Within r2SCAN, Be substituting for Ta in amorphous Ru<sub>37</sub>Ta<sub>37</sub>N<sub>26</sub> (mean over sites) (remark: a learned potential made the glass) is found to have a magnetic moment per Be atom of 0 μ_B and a shortest Be–X distance (X = any atom) of 1.67 Å.

Within DD-r²SCAN, the point defect Ga<sub>P</sub> in zinc-blende GaP (net spin 1 μB at charge -1 and 0 μB at charge -2) (remark: from an extrapolated curve; such barriers missed their lab check, and real ones can be far lower) is found to have a classical barrier to hole trapping by the defect in charge state -2, from configuration-coordinate curves of 1.52 eV.

Within RPBE//r²SCAN+rVV10, the reaction P(SiH3)3(g) + Cl* → P(SiH3)2* + SiH3Cl(g) (exchange with a surface group; the two bonds swap partners) at a surface Ge atom on Cl-passivated Ge(001)-(2×1) (2.56 nm² cell) (remark: not checked against measurements) is found to have a precursor-state adsorption energy before reaction (negative = bound) of 0.76 eV, an energy change on going from the separated reactants to the separated products of 0.43 eV and a reaction energy from separated reactants to adsorbed products, before desorption of 1.75 eV.

Within r²SCAN on r²SCAN+rVV10 geometries, a surface Al atom (bonded to 9 Al, and to O of the adsorbate; level with the adsorbate-free surface's top heavy atom; one of 2 alike) beside reacted H2O2 (split into H2O (on Al) and O (on Al)) on bare Al(111) (coverage 0.91 per nm²) (remark: other products may be lower) is found to have a ground-state partial charge on Al from Bader analysis of 0.65 e and an Al Bader charge (core-hole state, incl. hole charge) of -0.57 e.